Calculations on TmNiGa2 (space group Cmcm) with r²SCAN yield a width of the photon-energy range with hyperbolic dispersion of 0.00 eV and an average imaginary part of the interband relative permittivity (800–2500 nm) of 26.